Calculated properties

When Ba3PtO (barium platinum oxide) (#221) is calculated with r²SCAN+rVV10, the bulk modulus is 46 GPa.
We ran r²SCAN+rVV10 on CaCuSb (calcium copper antimonide) (#129) and found that its bulk modulus is 61 GPa.
We ran r²SCAN on intermetallic CoZn3Ga (#166) and found that its bulk modulus is 97 GPa.
We ran r²SCAN+rVV10 on ordered LaAs0.25P0.75 (#221) and found that its bulk modulus is 77 GPa.
When KAl4O2N3 (#115) is calculated with r²SCAN+rVV10, the bulk modulus is 139 GPa.
When InAl4 (R-3m) is calculated with r²SCAN, the bulk modulus is 70 GPa.
When intermetallic BaMg2Au4 (#139) is calculated with r²SCAN, the bulk modulus is 72 GPa.
We ran r²SCAN+rVV10 on intermetallic Sc5Bi3 (#193) and found that its bulk modulus is 73 GPa.